DFT-HSE06 run on Si2N2O in Cmc21, Co on Si's site, in its lowest form at each charge (remark: not checked against measurements) finished: relaxation volume of the defect with charge 0 = 6.7 Å³
r2SCAN+rVV10 run on unsupported (111) nanosheet comprising 3 cationic layers of orthorhombic Pca21-ZrO2, c-axis polarization, 1×2 surface periodicity, positive face gaining and negative face losing 1 O²⁻ per 92 Å² (remark: not checked against measurements) finished: polar displacement in the middle of the film as a fraction of the bulk value, along the bulk displacement direction = 93 %, in-plane cation–anion polar displacement magnitude δ_∥ at the film center = 0.216 Å, out-of-plane cation displacement relative to the anions at the slab centre (towards the positive face) = 0.159 Å
HSE06 on r2SCAN geometries run on amorphous oxide with a metal composition of In:Ga:Zn = 1:2:1, Zn atom (neighbours O at 1.88, 1.93 and 1.93 Å; nearest metal Ga at 3.09 Å; 2.0 Å from the defect) at an O vacancy (charge +1; the missing O was bonded to 1 In, 1 Ga and 1 Zn; nearest metals Ga at 2.0 Å, Zn at 2.0 Å, In at 2.9 Å, Ga at 3.1 Å and Ga at 3.2 Å) (remark: a learned potential made the glass; this form is never the stable one in HSE06) finished: s-orbital spin population in the atom's PAW sphere = 0.024 electrons, p spin population ρ_p inside the atom's PAW sphere = 0.033 electrons, local d spin magnetization in the PAW sphere = 0.009 electrons
HSE06 ΔSCF on r2SCAN+rVV10 geometries run on Si(100)-(2×1) with two H atoms per dimer, one at each end, C atom (in C5H9O2; bonded to H and 2 C) of reacted acetylacetone (enol) (turned into C5H9O2 (with H from the slab, on Si)), adsorbed at a surface density of 0.85 × 10¹⁴ per cm² (remark: other products may be lower) finished: C 1s BE (vs. E_vac of the adsorbate-free surface, one-point calibration to experiment) = 288.36 eV
PBEsol on r2SCAN+rVV10 geometries run on 180° domain wall on (010) in ferroelectric orthorhombic Pca2_1 Hf0.5Zr0.5O2 with Ti substituted for Hf at the wall, X_2^- mode changes sign across the DW, polar layers unshifted (locally Pbca), [001] layered cation ordering, q = 0, site (0, 0, 0) in the nonpolar reference cell, 1 defect/53 Å² of DW, DW motion by O shifts across the cation plane (remark: not checked against measurements) finished: barrier to the wall stepping through the defect in the more favorable direction = 0.629 eV, ΔE‡ of the domain-wall step through the defect, harder direction = 0.643 eV, highest overall energy barrier for domain-wall motion past the defect in the easier direction = 0.772 eV, ΔE_barrier for the DW to pass the defect, overall, harder direction = 0.772 eV, domain-wall motion barrier without the defect, for the same wall area = 0.729 eV
DFT-r2SCAN run on F at the Σ11 (113)[1-10] symmetric tilt grain boundary in fcc Cu, most stable interstitial site, one solute atom per 0.85 nm² (remark: this method missed its lab check) finished: energy of the segregated solute minus that of the solute on a substitutional site in bulk Cu = -0.02 eV
ωB97X-D3(BJ) run on gaseous GaMe(OiPr)⁺, singlet, cation of: isopropoxo(methyl)gallium finished: zero-point vibrational energy = 3.675 eV
RPBE-D3//r2SCAN+rVV10 run on iPrOH adsorbed on dried amorphous SiO2, with strained, exposed Si and 1.4 free OH per nm², coverage 0.69 per nm², intact (remark: the same calculation in r2SCAN+rVV10 missed its lab check; one small patch, and a learned potential made the glass; the surface is metastable, as it has a lower form; at best metastable, as a reacted form is lower in r2SCAN+rVV10) finished: E_slab+ads − E_slab − E_ads,free = -1.21 eV
LC-ωPBE-D3(BJ)/SMD//B3LYP-D4 run on F⁻-promoted hydrolytic cleavage of the Si–N bond of SiF3-N(SiH3)2 (a cluster representing silicon nitride) in water, extra explicit waters: 3, etchant: 1 M, mechanism: associative (remark: this method missed its lab check; no saddle was found, so a constrained structure stands in for it; in ωB97M-V/SMD it lies below a neighboring minimum, so is no barrier from that side) finished: first transition-state free energy referenced to the reactants at infinite separation (silicon–fluorine bond formation, 25 °C) = 28.6 kJ mol⁻¹
DFT-HSE06 run on Rh_Pt point defect in suspended monolayer 1T-PtSe2 (remark: such values missed their lab check) finished: (+1/0) charge transition level above the VBM = -0.18 eV, (+1/0) charge transition level below the CBM = 2.16 eV, Fermi-level position of the +1/0 charge-state transition, with the vacuum level as zero = -6.31 eV, (0/-1) charge transition level above the VBM = 0.54 eV, (0/-1) charge transition level below the CBM = 1.43 eV, Fermi-level position of the 0/-1 charge-state transition, with the vacuum level as zero = -5.59 eV
DFT-HSE06 run on 4H-SiC in P63mc, interstitial N, 4H polytype, charge +2, spin 1/2, about Cs symmetry, nucleus: Si with 4 C at 1.84 to 1.90 Å, 2.65 Å from the atom with the most spin (remark: the isotropic part lacks core polarization) finished: weakest principal silicon-29 hyperfine coupling = -26.1 MHz, intermediate-magnitude principal value of the ²⁹Si hyperfine tensor = -27.0 MHz, largest-magnitude principal component of A(²⁹Si) = -68.8 MHz
RPBE//r2SCAN+rVV10 run on hydroxylated monoclinic HfO2 (001) surface with 7.6 bridging OH/nm², after uptake of 3.8 HCl/nm², removal of one surface atom as H2O(g), periodic surface cell, 1.05 nm² in area (remark: not checked against measurements; an upper bound) finished: energy required for removal at the least strongly held site found, any ligands being taken from the surface = 0.43 eV
rev-vdW-DF2 run on Hf substituting for one Ir atom at a depth of 2.3 Å in Al/Ir-terminated IrAl(110) (remark: this method missed its lab check on pure metals) finished: substitutional energy of Hf at the Ir site (μ_Hf and μ_Ir from the pure solids) = 0.56 eV, energy of the impurity at this site relative to the same kind of site 4.4 Å deep (negative means more stable here) = -1.41 eV
r2SCAN with a full core hole run on amorphous-phase Ga2O3, O atom (neighbours Ga at 1.83 Å (which has 4 O), Ga at 1.90 Å (5 O), Ga at 1.99 Å (5 O)), sample 2, generated by quenching, no defect introduced, smeared by 1 eV, energy axis anchored to the peak position measured for ZnO (remark: not checked against measurements; a learned potential made the glass) finished: absolute height of the 1st of 2 peaks in the oxygen K-edge absorption spectrum = 1.03 Mb, O K-edge absorption cross section at the 2nd of 2 peaks = 1.30 Mb
DFT-r2SCAN run on TiN in Fm-3m, Co migration by the vacancy mechanism, on Ti's site, paired with a vacancy of Ti finished: Bader charge of Co in the lowest-energy configuration = 0.95 e, Co magnetic moment in the lowest-energy configuration = 1.95 μB, ΔV_rel (ground state) = -3.9 Å³, d_min(Co-N) in the lowest-energy configuration = 2.11 Å
DFT-PBEsol run on Sr:HfO2 in the antipolar Pbca phase, 3.12 cation% Sr, with compensating V_O on 1.56% of O sites, +2% biaxial strain relative to the polar phase's (111) plane, lowest-energy orientation for this phase, one Hf31SrO63 SQS cell (remark: not checked against measurements) finished: film energy relative to the polar orthorhombic phase (Pca2_1) film = -7.4 meV per formula unit